Q: What does r2SCAN give for B2 Ge1 Rh5 [Immm]?
A: The shear modulus is 72.2 GPa, the Young's modulus is 196 GPa, the Poisson ratio is 0.36, the density is 10.2 g/cm³, the hydrostatic bulk modulus is 231 GPa and the universal anisotropy index is 2.7.

Q: What does r2SCAN give for Ba1 K2 Mo2 O8 [R3̄m]?
A: The shear modulus is 16.5 GPa, the Young's modulus is 43.5 GPa, the Poisson ratio is 0.32, the density is 4.00 g/cm³, the hydrostatic bulk modulus is 39.1 GPa and the universal anisotropy index is 0.29.

Q: What does r²SCAN+rVV10 give for Cs4 Ga2 Se5 [P1̄]?
A: The shear modulus is 6.8 GPa, the Young's modulus is 17.8 GPa, the Poisson ratio is 0.32, the density is 4.54 g/cm³, the hydrostatic bulk modulus is 14.2 GPa and the universal anisotropy index is 3.9.

Task: estimate the r2SCAN result for Co1 Ga12 Sc4 [Im3̄m].
Answer: shear modulus 57.6 GPa, Young's modulus 144 GPa, Poisson ratio 0.25, density 6.39 g/cm³, hydrostatic bulk modulus 96.0 GPa and universal anisotropy index 0.03

Task: estimate the r2SCAN result for In8 Ir1 Sc2 [P4/mmm].
Answer: shear modulus 28.8 GPa, Young's modulus 76.8 GPa, Poisson ratio 0.33, density 8.15 g/cm³, hydrostatic bulk modulus 76.7 GPa and universal anisotropy index 0.25

Q: What does r2SCAN give for Tb3FeB7 [Cmcm]?
A: The shear modulus is 144 GPa, the Young's modulus is 336 GPa, the Poisson ratio is 0.17, the density is 8.02 g/cm³, the hydrostatic bulk modulus is 169 GPa and the universal anisotropy index is 0.05.

Task: estimate the r2SCAN result for La2 S5 Y1 Zn1 [Cmc2₁].
Answer: shear modulus 37.0 GPa, Young's modulus 95.1 GPa, Poisson ratio 0.29, density 4.85 g/cm³, hydrostatic bulk modulus 73.0 GPa and universal anisotropy index 0.61

Q: What does r2SCAN give for Ba1 Ca2 Cu1 F8 [P1̄]?
A: The shear modulus is 24.7 GPa, the Young's modulus is 65.3 GPa, the Poisson ratio is 0.32, the density is 4.01 g/cm³, the hydrostatic bulk modulus is 55.2 GPa and the universal anisotropy index is 2.1.

Task: estimate the r2SCAN result for Ge1 Mn1 Nb1 [Pnma].
Answer: shear modulus 94.1 GPa, Young's modulus 231 GPa, Poisson ratio 0.23, density 8.10 g/cm³, hydrostatic bulk modulus 140 GPa and universal anisotropy index 0.61

Q: What does r2SCAN give for cadmium dolomite (Mg₀.₅Cd₀.₅CO₃)?
A: The shear modulus is 51.5 GPa, the Young's modulus is 134 GPa, the Poisson ratio is 0.30, the density is 4.14 g/cm³, the hydrostatic bulk modulus is 106 GPa and the universal anisotropy index is 0.99.

Q: What does r2SCAN give for L12 Pt₃Ag?
A: The shear modulus is 64.2 GPa, the Young's modulus is 176 GPa, the Poisson ratio is 0.37, the density is 18.4 g/cm³, the hydrostatic bulk modulus is 223 GPa and the universal anisotropy index is 0.65.

Task: estimate the r2SCAN result for CsPaTeO6 [Imma].
Answer: shear modulus 58.4 GPa, Young's modulus 146 GPa, Poisson ratio 0.25, density 6.09 g/cm³, hydrostatic bulk modulus 95.3 GPa and universal anisotropy index 0.22